WC gives Rb3KNa2Li2Te4 [Fmm2] (remark: doubtful: it includes the strain energy of another functional's geometry) an energy of mixing from K2NaLiTe2 and Rb2NaLiTe2 in the P-4m2 structure of 1.613 meV/atom.

WC predicts that RbK3Na2Li2Te4 [Fmm2] (remark: doubtful: it includes the strain energy of another functional's geometry) has an energy of mixing from K2NaLiTe2 and Rb2NaLiTe2 in the P-4m2 structure of 1.801 meV/atom.